First-principles data

rev-vdW-DF2 predicts that Co(CO)3(NO)* on Al/Co-terminated CoAl(110) precovered with 4.4 H*/nm² (supercell area of 0.91 nm²) has a d_min(O–Co), adsorbate O to surface Co of 2.12 Å, a longest Co–C bond in the adsorbed species of 2.16 Å, a longest C–O bond in the adsorbed species of 1.18 Å, an adsorbate Co–N bond length of 1.87 Å and an adsorbate N–O bond length of 1.54 Å.